crystal	system	method	remark	ΔE‡ from the separately adsorbed reactants [eV]
the reaction Ir(cod)* + O* → Ir* + cyclo[CH(O)CH2CH2CHCHCH2CH2CH]* on Ir(211)	cod: 1,5-cyclooctadiene	RPBE//rev-vdW-DF2	a much lower path may exist; only an estimate, as no saddle converged; further bonds break past the saddle	3.46